Relaxed structures from a DFT study of a Ge dangling bond (backed by two Ge and one Si) near the interface of SiO2 on relaxed Si0.25Ge0.75(001)

They can include metastable forms and reference structures, such as a clean host or a free molecule. Learned potentials proposed many of the starting structures, and made any amorphous part.

A reaction's end (FGe70H4O72Si66, net moment 1 μB), relaxed in r2SCAN:
213
Lattice="11.2212 0 0 0 11.2212 0 0.0683 0.5976 30.4881" pbc="T T T"
O 10.524 5.557 0.088
O 11.15 0.317 0.35
O 5.402 9.309 0.44
O 3.588 11.127 0.437
Ge 6.692 1.225 0.494
Ge 1.648 7.415 0.476
Si 4.78 4.826 0.736
Si 6.67 6.371 0.729
Si 0.984 1.484 0.812
Si 10.086 10.38 0.82
Si 9.622 4.471 0.896
Si 5.891 8.38 1.703
Si 2.774 0.373 1.815
Ge 5.667 2.948 1.947
Ge 2.892 5.826 1.877
Ge 8.348 0.213 2.018
Ge 0.095 8.649 1.958
Ge 11.061 3.035 2.108
Ge 8.306 5.743 2.322
Ge 4.172 1.596 3.336
Ge 1.456 4.41 3.338
Ge 4.3 7.276 3.278
Ge 7.05 9.83 3.311
Ge 1.585 10.026 3.311
Ge 9.86 7.27 3.416
Ge 9.716 1.6 3.519
Ge 7.007 4.199 3.603
Ge 0.042 0.138 4.746
Si 2.918 8.627 4.745
Ge 5.594 11.308 4.689
Si 2.826 3.008 4.76
Ge 0.028 5.787 4.779
Ge 5.564 5.758 4.795
Si 8.479 8.616 4.818
Si 8.44 2.943 4.991
Ge 1.436 1.597 6.138
Ge 1.475 7.226 6.122
Ge 7.062 7.177 6.144
Ge 7 1.489 6.192
Si 4.175 4.367 6.174
Si 9.861 4.384 6.207
Si 4.233 9.976 6.158
Si 9.858 9.98 6.167
Ge 2.849 0.16 7.547
Ge 5.634 8.598 7.544
Ge 0.029 2.986 7.574
Ge 5.591 2.963 7.552
Ge 2.82 5.775 7.565
Ge 8.459 5.77 7.579
Ge 0.031 8.597 7.559
Ge 8.466 11.344 7.581
Ge 4.207 1.581 9.013
Ge 9.842 1.575 8.995
Ge 7.051 4.335 8.985
Ge 1.439 4.362 9.008
Ge 4.225 7.197 8.977
Ge 9.834 7.199 9.005
Ge 1.455 9.975 9
Ge 7.055 9.955 9.002
Si 2.846 2.997 10.401
Si 8.47 2.97 10.383
Ge 11.215 5.741 10.406
Ge 5.611 5.753 10.378
Si 2.858 8.587 10.392
Si 8.437 8.589 10.395
Ge 0.026 11.375 10.416
Ge 5.64 11.379 10.406
Si 9.809 9.962 11.743
Ge 1.465 1.611 11.798
Ge 7.085 1.601 11.792
Si 9.82 4.328 11.78
Si 4.215 4.368 11.77
Ge 1.453 7.158 11.758
Ge 7.032 7.181 11.769
Si 4.24 9.963 11.758
Ge 8.423 5.723 13.145
Ge 11.183 8.544 13.09
Ge 11.244 3.008 13.218
Ge 5.658 3.055 13.163
Ge 2.828 5.717 13.205
Ge 5.59 8.573 13.188
Ge 2.908 11.387 13.153
Ge 8.487 11.367 13.185
Ge 1.393 9.958 14.421
Ge 4.342 1.608 14.581
Ge 9.845 1.601 14.637
Ge 9.837 7.086 14.553
Ge 4.143 7.187 14.636
Ge 7.087 9.921 14.579
Ge 1.45 4.342 14.729
Ge 7.001 4.462 14.686
Si 8.511 8.526 15.93
Si 2.667 8.595 15.918
Si 2.887 2.874 16.049
Si 8.433 3.022 15.987
Ge 0.086 11.346 15.957
Ge 5.76 11.368 16
Ge 11.243 5.816 16.137
Ge 5.567 5.922 16.145
Ge 3.774 10.369 17.032
Si 2.045 0.86 17.128
Si 10.315 9.507 17.108
Si 7.224 1.551 17.339
Si 0.841 7.832 17.258
Si 4.271 4.3 17.388
Si 7.066 7.389 17.431
Ge 9.908 4.207 17.493
H 10.929 3.163 17.969
O 8.432 0.896 18.275
O 7.748 6.275 18.392
Si 5.561 2.671 18.544
O 3.31 5.081 18.514
O 6.499 8.55 18.463
H 3.977 10.013 18.502
O 9.894 9.927 18.649
O 1.869 0.806 18.789
O 1.035 7.707 18.908
O 4.375 1.611 18.968
Si 8.89 5.506 19.235
Si 9.019 11.08 19.373
Si 2.943 1.587 19.721
O 0.904 5.224 19.666
Si 2.394 4.626 19.774
O 9.955 6.614 19.778
O 2.289 3.043 19.859
O 6.233 3.18 19.928
Si 0.336 6.711 19.978
Si 6.667 9.16 19.959
O 7.716 10.383 20.044
O 9.988 0.615 20.449
O 8.163 4.835 20.529
O 5.224 9.69 20.504
Si 6.713 4.277 20.995
O 5.589 5.442 21.029
O 7.165 8.004 21.001
O 3.215 0.991 21.181
O 2.993 5.121 21.18
O 3.968 7.513 21.276
O 0.679 7.169 21.484
Si 4.234 5.981 21.711
Si 4.434 8.989 21.745
Si 10.58 11.465 21.924
O 3.15 9.831 22.219
O 10.056 9.956 22.153
O 0.97 11.438 22.157
O 6.83 3.525 22.403
Si 2.575 11.346 22.374
Si 6.955 7.978 22.612
O 5.554 8.765 22.925
O 9.954 1.255 23.008
Si 0.528 6.922 23.071
O 6.915 6.461 23.157
O 4.248 5.832 23.324
O 11.049 5.503 23.394
O 8.167 8.663 23.382
Si 9.68 9.156 23.493
O 10.783 8.023 23.729
O 3.095 0.667 23.807
O 1.961 7.014 23.798
Si 6.587 3.044 23.922
O 5.192 2.254 24.075
O 7.73 1.965 24.277
Si 9.338 1.96 24.323
O 9.816 3.482 24.315
Si 3.224 6.3 24.491
Si 10.146 5.003 24.639
Si 7.201 5.922 24.664
O 6.625 4.409 24.824
O 8.803 5.881 24.845
O 9.679 10.103 24.765
Si 4.089 1.387 24.872
O 2.783 4.999 25.328
O 3.942 7.363 25.47
O 9.844 1.251 25.689
O 3.192 2.429 25.715
O 6.54 6.984 25.71
O 4.758 11.564 25.925
O 10.978 5.103 26.014
Si 10.238 10.937 25.99
O 0.631 10.792 26.11
Si 3.205 3.877 26.401
Si 5.212 7.596 26.445
O 5.241 9.161 26.864
O 4.638 4.228 27.064
F 7.075 2.296 27.157
Si 4.524 10.588 27.206
O 9.591 10.318 27.342
O 2.916 10.421 27.372
H 6.974 3.145 27.543
Si 1.437 11.021 27.502
O 2.177 3.854 27.622
Si 10.724 5.05 27.598
O 1.349 1.372 27.832
O 5.051 6.732 27.812
O 9.206 5.536 27.94
O 10.943 3.54 28.18
Si 5.217 5.178 28.225
O 6.782 4.699 28.335
O 0.555 6.09 28.273
Si 1.188 2.862 28.402
O 5.043 11.174 28.643
Si 10.298 9.76 28.683
O 0.643 10.216 28.665
O 10.319 8.158 28.857
Si 8.063 5.391 29.069
Si 0.148 7.078 29.496
O 4.511 4.976 29.661
O 7.502 6.784 29.721
O 9.498 10.396 29.929
O 1.586 2.849 29.961
O 8.65 4.433 30.255
Si 5.115 11.354 30.273
H 2.724 9.026 30.423

A reaction's end (FGe70H4O72Si66, net moment 1 μB), relaxed in r2SCAN:
213
Lattice="11.2212 0 0 0 11.2212 0 0.0683 0.5976 30.4881" pbc="T T T"
O 10.552 5.594 0.131
O 11.18 0.277 0.353
O 5.303 9.199 0.414
Ge 1.672 7.429 0.483
O 3.704 11.198 0.455
Si 4.834 4.843 0.746
Si 6.726 6.375 0.734
Si 1.006 1.462 0.782
Si 10.128 10.341 0.849
Si 9.655 4.479 0.904
Si 5.887 8.358 1.703
Si 2.827 0.41 1.803
Ge 2.927 5.839 1.877
Ge 8.358 0.248 1.958
Ge 0.148 8.652 2.007
Ge 11.107 3.037 2.083
Ge 5.678 3.093 2.138
Ge 8.345 5.753 2.342
Ge 1.48 4.426 3.33
Ge 4.315 7.288 3.298
Ge 7.05 9.873 3.262
Ge 1.631 10.066 3.32
Ge 4.189 1.623 3.363
Ge 9.884 7.29 3.433
Ge 9.721 1.642 3.488
Ge 7.034 4.312 3.715
Ge 5.61 0.104 4.696
Ge 0.049 0.176 4.732
Si 2.839 3.041 4.777
Ge 0.05 5.8 4.785
Si 2.941 8.656 4.758
Si 8.487 8.666 4.794
Ge 5.572 5.847 4.874
Si 8.466 2.971 5.006
Ge 1.439 1.631 6.143
Ge 1.493 7.247 6.125
Ge 7.019 1.511 6.193
Si 4.19 4.396 6.193
Si 9.887 4.406 6.222
Ge 7.087 7.258 6.178
Si 4.253 10.002 6.173
Si 9.872 10.013 6.157
Ge 2.855 0.187 7.546
Ge 8.483 0.148 7.585
Ge 0.044 3.012 7.595
Ge 5.607 2.984 7.558
Ge 2.831 5.802 7.58
Ge 8.475 5.804 7.579
Ge 0.04 8.621 7.552
Ge 5.65 8.649 7.58
Ge 4.216 1.606 9.015
Ge 9.853 1.599 9.005
Ge 1.453 4.389 9.023
Ge 7.065 4.364 8.983
Ge 4.239 7.224 8.988
Ge 9.848 7.226 9.01
Ge 1.464 9.997 8.998
Ge 7.073 9.996 9.027
Si 2.858 3.018 10.409
Si 8.477 2.996 10.387
Ge 5.622 5.774 10.382
Ge 11.223 5.766 10.414
Si 2.865 8.61 10.395
Si 8.449 8.611 10.404
Ge 0.036 11.394 10.419
Ge 5.647 11.411 10.419
Si 9.821 9.982 11.749
Ge 1.474 1.63 11.802
Ge 7.092 1.629 11.799
Si 4.225 4.389 11.775
Si 9.827 4.35 11.785
Ge 1.461 7.179 11.763
Ge 7.042 7.199 11.774
Si 4.247 9.984 11.761
Ge 11.189 8.56 13.095
Ge 11.248 3.025 13.219
Ge 5.664 3.076 13.171
Ge 2.832 5.734 13.207
Ge 8.428 5.74 13.154
Ge 5.594 8.587 13.189
Ge 2.913 11.402 13.157
Ge 8.492 11.385 13.186
Ge 1.398 9.971 14.424
Ge 4.347 1.622 14.581
Ge 9.849 1.616 14.638
Ge 9.844 7.102 14.558
Ge 4.145 7.202 14.636
Ge 7.094 9.933 14.576
Ge 1.454 4.357 14.729
Ge 7.005 4.475 14.694
Si 8.513 8.538 15.932
Si 2.669 8.606 15.923
Si 2.886 2.882 16.045
Si 8.434 3.029 15.993
Ge 0.085 11.356 15.955
Ge 5.763 11.375 15.993
Ge 11.247 5.829 16.142
Ge 5.561 5.93 16.145
Ge 3.779 10.381 17.029
Si 2.044 0.866 17.12
Si 10.315 9.52 17.115
Si 7.217 1.554 17.337
Si 0.842 7.845 17.267
Si 4.262 4.307 17.386
Si 7.06 7.393 17.421
Ge 9.91 4.216 17.495
H 10.931 3.172 17.973
O 8.412 0.901 18.293
O 7.74 6.277 18.381
Si 5.551 2.675 18.532
O 3.288 5.077 18.509
O 6.486 8.551 18.451
H 3.982 10.031 18.5
O 9.895 9.945 18.654
O 1.863 0.799 18.779
O 1.036 7.718 18.917
O 4.363 1.628 18.981
Si 8.887 5.519 19.229
Si 9.002 11.08 19.385
Si 2.924 1.587 19.718
O 0.883 5.232 19.664
O 2.252 3.037 19.848
Si 2.368 4.62 19.765
O 9.945 6.637 19.764
O 6.263 3.177 19.897
Si 0.325 6.722 19.98
Si 6.652 9.146 19.952
O 7.706 10.363 20.047
O 9.954 0.612 20.48
O 8.163 4.854 20.527
O 5.211 9.679 20.498
Si 6.718 4.271 20.977
O 5.572 5.414 21.013
O 7.14 7.976 20.983
O 3.187 0.983 21.177
O 2.974 5.101 21.172
O 3.953 7.492 21.244
O 0.653 7.17 21.491
Si 4.218 5.962 21.691
Si 4.416 8.964 21.727
Si 10.553 11.453 21.949
O 3.128 9.807 22.194
O 10.028 9.947 22.185
O 0.945 11.419 22.154
O 6.848 3.494 22.372
Si 2.55 11.32 22.359
Si 6.931 7.937 22.594
O 5.531 8.727 22.909
O 9.94 1.236 23.047
O 6.898 6.419 23.136
Si 0.493 6.903 23.075
O 4.235 5.821 23.301
O 10.988 5.491 23.372
O 8.147 8.611 23.364
Si 9.646 9.129 23.513
O 3.071 0.629 23.796
O 1.926 6.95 23.801
O 10.77 8.015 23.75
Si 6.565 3.021 23.883
O 5.189 2.191 24.006
O 7.721 1.987 24.316
Si 9.331 1.943 24.365
O 9.872 3.441 24.394
Si 3.208 6.254 24.478
Si 7.163 5.876 24.647
Si 10.137 4.989 24.654
Si 4.093 1.341 24.834
O 6.55 4.377 24.789
O 8.76 5.81 24.849
O 9.578 10.059 24.797
O 2.822 4.936 25.31
O 3.907 7.323 25.458
O 9.769 1.204 25.736
O 3.237 2.385 25.708
O 6.508 6.935 25.691
O 4.784 11.514 25.872
O 10.997 5.175 26.005
Si 10.163 10.887 26.016
O 0.558 10.747 26.074
Si 3.248 3.832 26.4
Si 5.181 7.532 26.432
O 5.225 9.102 26.817
O 4.669 4.164 27.09
Si 4.481 10.512 27.121
O 2.871 10.36 27.224
O 9.562 10.268 27.384
Si 1.411 10.984 27.433
O 2.195 3.813 27.597
Si 10.757 5.043 27.591
O 1.362 1.336 27.761
O 5.014 6.68 27.802
O 9.259 5.555 27.953
O 10.949 3.503 28.099
Si 5.258 5.133 28.235
Si 1.186 2.82 28.346
O 6.827 4.746 28.333
O 0.619 6.011 28.326
O 0.656 10.205 28.638
O 4.942 11.071 28.583
Si 10.324 9.705 28.692
O 10.391 8.099 28.787
F 8.016 1.125 29.051
Si 8.1 5.407 29.065
Si 0.195 7.05 29.5
O 4.571 4.933 29.69
O 7.573 6.813 29.739
O 1.571 2.802 29.909
O 9.57 10.243 30.005
H 6.656 2.913 30.241
Si 5.113 11.236 30.196
O 8.695 4.452 30.258
H 2.741 9.044 30.425
Ge 7.023 1.456 30.47

A reaction's end (FGe70H4O72Si66, net moment 1 μB), relaxed in r2SCAN:
213
Lattice="11.2212 0 0 0 11.2212 0 0.0683 0.5976 30.4881" pbc="T T T"
O 10.516 5.59 0.093
O 11.146 0.308 0.353
O 5.41 9.308 0.439
Ge 6.687 1.232 0.479
Ge 1.653 7.419 0.478
O 3.584 11.115 0.464
Si 4.786 4.826 0.713
Si 6.682 6.374 0.719
Si 0.982 1.479 0.806
Si 10.083 10.375 0.834
Si 9.623 4.486 0.892
Si 5.897 8.377 1.702
Si 2.766 0.376 1.831
Ge 5.664 2.951 1.94
Ge 2.902 5.824 1.869
Ge 8.338 0.216 2.011
Ge 0.095 8.644 1.967
Ge 11.065 3.042 2.094
Ge 8.302 5.742 2.328
Ge 4.171 1.603 3.338
Ge 1.46 4.411 3.331
Ge 4.303 7.275 3.275
Ge 7.049 9.831 3.311
Ge 1.581 10.026 3.32
Ge 9.857 7.267 3.42
Ge 9.717 1.604 3.506
Ge 7.002 4.197 3.601
Ge 0.036 0.141 4.745
Si 2.918 8.625 4.744
Ge 5.592 11.309 4.688
Si 2.825 3.012 4.761
Ge 0.03 5.785 4.777
Ge 5.563 5.757 4.795
Si 8.477 8.617 4.819
Si 8.44 2.942 4.984
Ge 1.434 1.599 6.136
Ge 1.475 7.224 6.121
Ge 7.061 7.177 6.144
Ge 7.001 1.489 6.189
Si 4.173 4.368 6.176
Si 9.86 4.382 6.204
Si 4.232 9.976 6.156
Si 9.856 9.982 6.168
Ge 2.846 0.16 7.545
Ge 5.633 8.598 7.543
Ge 0.026 2.985 7.574
Ge 5.591 2.962 7.55
Ge 2.818 5.775 7.567
Ge 8.458 5.769 7.576
Ge 0.03 8.597 7.556
Ge 8.463 11.345 7.582
Ge 4.206 1.581 9.01
Ge 9.84 1.575 8.996
Ge 7.05 4.335 8.983
Ge 1.437 4.362 9.008
Ge 4.223 7.198 8.977
Ge 9.833 7.199 9.003
Ge 1.454 9.975 8.998
Ge 7.053 9.954 9.002
Si 2.845 2.997 10.4
Si 8.468 2.97 10.383
Ge 11.213 5.741 10.405
Ge 5.61 5.753 10.376
Si 2.856 8.587 10.391
Si 8.435 8.588 10.394
Ge 0.025 11.375 10.415
Ge 5.637 11.379 10.405
Si 9.807 9.961 11.742
Ge 1.464 1.611 11.798
Ge 7.082 1.601 11.791
Si 9.819 4.328 11.779
Si 4.213 4.368 11.769
Ge 1.451 7.157 11.758
Ge 7.03 7.181 11.768
Si 4.238 9.963 11.758
Ge 8.421 5.723 13.145
Ge 11.181 8.544 13.089
Ge 11.242 3.008 13.217
Ge 5.656 3.055 13.163
Ge 2.826 5.716 13.204
Ge 5.588 8.572 13.188
Ge 2.906 11.387 13.154
Ge 8.485 11.367 13.184
Ge 1.391 9.958 14.419
Ge 4.34 1.609 14.582
Ge 9.843 1.601 14.636
Ge 9.835 7.087 14.552
Ge 4.141 7.186 14.635
Ge 7.085 9.921 14.578
Ge 1.449 4.341 14.729
Ge 6.998 4.461 14.686
Si 8.509 8.526 15.928
Si 2.666 8.596 15.917
Si 8.431 3.022 15.988
Ge 0.084 11.347 15.956
Ge 5.759 11.367 15.999
Si 2.885 2.874 16.051
Ge 11.243 5.818 16.135
Ge 5.565 5.922 16.146
Ge 3.772 10.369 17.032
Si 2.043 0.86 17.128
Si 10.313 9.507 17.106
Si 7.22 1.551 17.34
Si 0.84 7.834 17.257
Si 4.27 4.301 17.391
Si 7.063 7.39 17.429
Ge 9.907 4.209 17.491
H 10.927 3.166 17.971
O 8.429 0.897 18.279
O 7.746 6.279 18.394
Si 5.559 2.671 18.547
O 3.308 5.082 18.519
O 6.497 8.553 18.461
H 3.974 10.013 18.501
O 9.892 9.926 18.648
O 1.866 0.805 18.789
O 1.034 7.712 18.907
O 4.371 1.615 18.977
Si 8.892 5.51 19.232
Si 9.016 11.078 19.372
Si 2.936 1.589 19.722
O 0.903 5.23 19.674
Si 2.39 4.627 19.777
O 9.954 6.62 19.778
O 2.279 3.044 19.859
O 6.239 3.173 19.931
Si 0.335 6.718 19.979
Si 6.662 9.16 19.957
O 7.714 10.381 20.047
O 9.986 0.61 20.452
O 8.167 4.837 20.526
O 5.219 9.691 20.501
Si 6.722 4.269 20.997
O 5.592 5.426 21.044
O 7.158 8.004 21
O 3.202 0.994 21.184
O 2.994 5.115 21.184
O 3.972 7.507 21.268
O 0.675 7.183 21.485
Si 4.235 5.976 21.714
Si 4.427 8.986 21.737
Si 10.573 11.468 21.928
O 3.138 9.826 22.206
O 10.051 9.962 22.171
O 0.961 11.447 22.178
O 6.866 3.508 22.401
Si 2.57 11.342 22.376
Si 6.945 7.979 22.61
O 5.545 8.767 22.921
O 9.924 1.254 23.005
Si 0.53 6.933 23.072
O 6.914 6.463 23.157
O 4.244 5.839 23.326
O 11.055 5.512 23.394
O 8.156 8.668 23.382
Si 9.669 9.152 23.502
O 10.777 8.026 23.736
O 3.105 0.651 23.809
O 1.962 7.032 23.797
Si 6.589 3.053 23.92
O 5.202 2.247 24.059
O 7.733 1.994 24.344
Si 9.344 1.974 24.326
O 9.841 3.486 24.311
Si 3.226 6.32 24.494
Si 10.154 5.012 24.64
Si 7.198 5.927 24.666
O 6.608 4.419 24.814
O 8.802 5.875 24.84
O 9.652 10.08 24.794
Si 4.092 1.392 24.866
O 2.783 5.026 25.34
O 3.951 7.392 25.457
O 9.871 1.252 25.681
O 3.189 2.45 25.679
O 6.547 6.996 25.708
O 4.771 11.593 25.939
O 10.985 5.115 26.014
Si 10.259 10.939 25.974
O 0.638 10.754 26.097
Si 3.215 3.888 26.393
Si 5.216 7.602 26.446
O 5.263 9.171 26.865
O 4.651 4.216 27.049
Si 4.533 10.591 27.205
O 2.922 10.4 27.323
O 9.598 10.39 27.372
Si 1.458 11.015 27.479
O 2.187 3.848 27.615
Si 10.732 5.047 27.6
O 1.357 1.368 27.784
O 5.037 6.724 27.797
H 8.246 11.443 27.78
F 7.547 0.839 27.869
O 9.226 5.548 27.945
O 10.95 3.527 28.16
Si 5.238 5.165 28.212
O 6.792 4.734 28.34
O 0.575 6.069 28.287
Si 1.195 2.852 28.382
Si 10.334 9.761 28.694
O 0.667 10.228 28.658
O 4.982 11.169 28.661
O 10.353 8.16 28.808
Si 8.067 5.397 29.063
Si 0.162 7.077 29.491
O 4.507 4.971 29.644
O 7.543 6.806 29.73
O 1.59 2.814 29.941
O 9.513 10.378 29.932
O 8.662 4.441 30.252
Si 5.105 11.354 30.284
H 2.725 9.034 30.426

A reaction's end (FGe70H4O72Si66, net moment 1 μB), relaxed in r2SCAN:
213
Lattice="11.2212 0 0 0 11.2212 0 0.0683 0.5976 30.4881" pbc="T T T"
Ge 6.3 1.381 0.026
O 10.592 5.545 0.12
O 11.154 0.325 0.351
Ge 1.672 7.43 0.493
O 5.427 9.28 0.475
O 3.523 10.992 0.453
Si 4.799 4.888 0.733
Si 0.997 1.486 0.808
Si 6.724 6.397 0.764
Si 10.068 10.42 0.834
Si 9.652 4.479 0.909
Si 2.764 0.342 1.819
Si 5.929 8.383 1.751
Ge 5.7 2.941 1.895
Ge 2.914 5.851 1.921
Ge 0.097 8.661 1.977
Ge 8.372 0.27 2.088
Ge 11.084 3.03 2.121
Ge 8.349 5.747 2.347
Ge 4.205 1.591 3.296
Ge 1.475 4.412 3.347
Ge 4.327 7.29 3.313
Ge 7.084 9.86 3.331
Ge 1.587 10.026 3.336
Ge 9.882 7.279 3.441
Ge 9.772 1.595 3.567
Ge 7.041 4.182 3.585
Ge 5.604 0.093 4.701
Si 2.865 3.003 4.745
Ge 0.087 0.133 4.801
Ge 5.595 5.744 4.796
Ge 0.052 5.788 4.798
Si 2.933 8.633 4.771
Si 8.505 8.626 4.841
Si 8.466 2.939 5.006
Ge 1.493 7.227 6.14
Ge 7.016 1.492 6.2
Ge 1.483 1.609 6.156
Si 4.199 4.362 6.175
Si 9.875 4.392 6.22
Ge 7.084 7.175 6.151
Si 4.247 9.987 6.175
Si 9.877 9.985 6.195
Ge 5.65 8.595 7.549
Ge 2.875 0.166 7.574
Ge 0.051 2.989 7.579
Ge 5.609 2.964 7.564
Ge 2.841 5.77 7.572
Ge 8.478 5.775 7.596
Ge 0.049 8.595 7.582
Ge 8.478 11.348 7.598
Ge 4.229 1.588 9.033
Ge 9.86 1.58 9.002
Ge 7.065 4.339 8.995
Ge 1.455 4.366 9.017
Ge 4.239 7.198 8.984
Ge 9.848 7.202 9.023
Ge 1.471 9.98 9.015
Ge 7.067 9.953 9.012
Si 2.858 3 10.413
Si 8.485 2.973 10.39
Ge 11.229 5.741 10.417
Ge 5.623 5.755 10.387
Si 2.872 8.585 10.401
Si 8.447 8.591 10.408
Ge 0.037 11.379 10.427
Ge 5.656 11.378 10.419
Ge 1.475 1.614 11.808
Ge 7.1 1.603 11.799
Si 9.831 4.33 11.789
Si 4.224 4.372 11.779
Ge 1.463 7.16 11.767
Ge 7.041 7.183 11.778
Si 4.25 9.964 11.765
Si 9.819 9.965 11.752
Ge 11.191 8.545 13.097
Ge 0.029 3.009 13.227
Ge 5.667 3.055 13.167
Ge 2.833 5.717 13.213
Ge 8.431 5.724 13.153
Ge 5.597 8.572 13.195
Ge 2.916 11.386 13.159
Ge 8.496 11.369 13.195
Ge 1.398 9.96 14.427
Ge 4.349 1.607 14.584
Ge 9.851 1.603 14.646
Ge 9.844 7.088 14.56
Ge 4.144 7.19 14.639
Ge 7.094 9.92 14.582
Ge 1.454 4.343 14.736
Ge 7.004 4.462 14.69
Si 8.515 8.527 15.934
Si 2.67 8.597 15.924
Si 2.889 2.869 16.049
Si 8.433 3.022 15.992
Ge 0.09 11.347 15.963
Ge 5.764 11.364 16
Ge 11.246 5.817 16.145
Ge 5.564 5.919 16.143
Ge 3.779 10.37 17.036
Si 2.049 0.857 17.133
Si 10.314 9.511 17.116
Si 7.218 1.549 17.339
Si 0.843 7.837 17.263
Si 4.263 4.3 17.386
Si 7.055 7.392 17.422
Ge 9.902 4.211 17.498
H 10.919 3.166 17.981
O 8.424 0.902 18.285
O 7.727 6.275 18.385
O 6.482 8.558 18.445
Si 5.555 2.673 18.539
O 3.286 5.082 18.497
H 3.981 10.018 18.506
O 9.892 9.937 18.655
O 1.872 0.797 18.793
O 1.039 7.715 18.912
O 4.372 1.623 18.993
Si 8.879 5.52 19.228
Si 9.007 11.081 19.381
Si 2.931 1.593 19.73
O 0.877 5.229 19.65
O 9.941 6.641 19.748
O 2.262 3.045 19.843
Si 2.366 4.628 19.756
O 6.269 3.185 19.899
Si 6.648 9.159 19.945
Si 0.32 6.719 19.97
O 7.701 10.378 20.039
O 9.965 0.612 20.471
O 8.16 4.864 20.533
O 5.207 9.69 20.495
Si 6.711 4.285 20.979
O 5.562 5.424 21.003
O 7.143 7.993 20.973
O 3.189 1.008 21.196
O 2.965 5.125 21.16
O 3.95 7.511 21.261
O 0.643 7.166 21.481
Si 4.213 5.974 21.691
Si 4.418 8.985 21.735
Si 10.558 11.457 21.945
O 3.141 9.838 22.215
O 10.048 9.945 22.172
O 0.949 11.442 22.173
O 6.834 3.513 22.376
Si 2.555 11.348 22.384
Si 6.938 7.956 22.584
O 5.541 8.747 22.908
O 9.915 1.231 23.036
O 6.908 6.431 23.109
Si 0.504 6.908 23.067
O 4.229 5.811 23.299
O 11.033 5.484 23.389
O 8.15 8.634 23.355
Si 9.656 9.133 23.501
O 10.762 8.005 23.74
O 3.068 0.663 23.823
O 1.945 7.004 23.769
Si 6.555 3.051 23.892
O 5.17 2.244 24.028
O 7.699 1.995 24.313
Si 9.309 1.951 24.348
O 9.844 3.452 24.355
Si 3.201 6.28 24.467
Si 10.14 4.989 24.644
Si 7.181 5.909 24.627
O 6.575 4.41 24.793
O 8.78 5.843 24.819
O 9.615 10.066 24.784
Si 4.073 1.402 24.865
O 2.743 4.987 25.301
O 3.924 7.34 25.435
O 6.534 6.997 25.642
O 9.751 1.218 25.724
O 3.208 2.455 25.716
O 4.766 11.6 25.926
O 10.964 5.134 26.019
Si 10.174 10.906 26.004
O 0.568 10.797 26.092
Si 3.209 3.906 26.403
Si 5.206 7.591 26.389
O 5.223 9.17 26.741
O 4.627 4.316 27.045
Si 4.478 10.554 27.143
O 2.867 10.411 27.264
O 9.556 10.284 27.367
Si 1.405 11.032 27.463
O 2.177 3.866 27.62
Si 10.726 5.074 27.607
O 1.337 1.382 27.8
O 5.081 6.781 27.776
O 9.221 5.576 27.964
O 10.945 3.557 28.176
Si 5.22 5.225 28.236
O 0.572 6.105 28.277
Si 1.19 2.869 28.39
O 6.774 4.793 28.394
O 0.634 10.233 28.649
O 4.965 11.015 28.628
Si 10.295 9.758 28.707
O 10.336 8.162 28.908
Si 8.068 5.445 29.089
F 5.182 2.679 29.319
Si 0.179 7.079 29.515
H 7.668 2.122 29.735
O 4.447 5.2 29.659
O 7.573 6.857 29.77
O 9.499 10.408 29.95
O 1.586 2.84 29.95
Si 5.032 11.249 30.241
O 8.665 4.478 30.273
H 2.745 9.043 30.441
